Computed values

Within DFT (r2SCAN), La₄Pt₃Cu [Pmm2] is found to have a DOS at the Fermi level (SOC included) of 0.79 per eV per atom and a cohesive energy with SOC of 5.32 eV atom⁻¹.
Sr₂Au₃Zn₄In [P4̄m2] was studied in DFT (r2SCAN), where its shear modulus of elasticity equals 20.5 GPa, its modulus of elasticity equals 55.9 GPa, its negative ratio of transverse to axial strain equals 0.36, its mass density equals 8.77 g/cm^3, its hydrostatic bulk modulus equals 67.5 GPa and its universal anisotropy index A^U equals 0.32.
FePd₄ZnGa₂ [P4/mmm] was studied in DFT (r2SCAN), where its electronic DOS at the Fermi energy equals 0.41 per eV per atom.
SrMgZn [P4/nmm] was studied in DFT (r2SCAN), where its compression modulus equals 30 GPa.
Within r2SCAN + SOC, C₇H₁₄ClNO₂ [P2₁/m] is found to have a VB spin splitting of 0.00 meV, a valence-band linear Rashba/Dresselhaus spin-splitting coefficient of 0.00 eV Å, a conduction-band spin splitting of 0.00 meV and a spin-splitting strength α in the conduction band of 0.00 eV Å.
Within DFT (r2SCAN), Pd₅Ag₇ [C2/m] is found to have an optical absorption per unit volume of a small spherical particle in water between 400 and 700 nm of 22 μm²/μm³ and an optical absorption per unit volume of a small spherical particle in water between 700 and 1350 nm of 6.1 μm²/μm³.
CaPuO₄ [R3̄m] was studied in r2SCAN+U, where its maximum sphere-projected spin moment equals 2.02 μB.
ScZr₂Ir₄Zn [R3̄m] was studied in DFT (r2SCAN), where its DOS at the Fermi level (SOC included) equals 0.54 per eV per atom and its cohesive energy with SOC equals 6.12 eV atom⁻¹.